When the third transition state in the aqueous cleavage of the Zr-O bond of Zr(OH)3-OZr(OH)3 (a cluster model of ZrO2) by HF (2 further explicit waters, etchant at 1 mol/L, a path on which the metal first binds the new group; at this point: Zr-O breaks) is calculated with B3LYP-D4/C-PCM, the Zr(central)–O(leaving) bond length is 3.322 angstrom and the magnitude of the unstable-mode frequency is 74 cm⁻¹.